First-principles data

crystal; system; theory; remark; result
non-crystalline In-Ga oxide of metal composition In:Ga = 1:5; metal atom (of those within 4 Å) whose 1s level changes most at an O vacancy (charge +2); HSE06 ΔSCF on r2SCAN geometries; "not checked against measurements; a learned potential made the glass; some sites aren't minima in HSE06; most sites include a lasting rearrangement of the glass"; 1σ scatter in ΔE_B(In 3d) over 6 sites where the atom is In 0.22 eV
amorphous 1:3:2 indium-gallium-zinc oxide; "metal with a share of the trapped electrons at an O vacancy holding one H (charge -1; with two electrons trapped on metals)"; r2SCAN ΔSCF; "not checked against measurements; a learned potential made the glass; some sites may ionize in a larger cell; some sites include a lasting rearrangement of the glass; most sites are probably less stable than at charge +1"; "1σ scatter in ΔE_B(In 3d) over 13 sites where the atom is In 0.27 eV; 1σ scatter in ΔE_B(Zn 2p) over 11 sites where the atom is Zn 0.44 eV"